DFT results

## Pb2Ge3Si3 [Pm]
r²SCAN results
density: 5.832 g/cm³
mean distance to the nearest neighbour: 2.486 Å
lattice constant a: 5.939 Å
lattice constant b: 4.142 Å
lattice constant c: 8.294 Å
β of the conventional cell: 90.33 °

## rhombohedral YZn2Al [No. 166]
r²SCAN results
density: 5.287 g/cm³
mean distance to the nearest neighbour: 2.665 Å
lattice constant a: 4.231 Å
lattice constant c: 14.99 Å
mean distance from the Zn site to its 10 nearest neighbours: 2.840 Å